Computed values

r2SCAN+rVV10 predicts that a surface Zn atom (bonded to 3 O, and to O of the adsorbate; 1.3 Å below the adsorbate-free surface's top heavy atom) beside the adsorbed product of the step O-H* + Sn(OMe)4 → O-Sn(OMe)3* + MeOH on ZnO(0001) (wurtzite, hydroxylated, 5.6 bridging OH/nm²) (surface coverage 0.92 nm⁻²) (remark: the slab has an unscreened polarization field; the product may have lower forms) has a distance from Zn to its nearest bonded O neighbour of 1.97 Å, a max. Zn-O bond distance of 2.01 Å and a surface–adsorbate Zn–O bond length of 2.01 Å.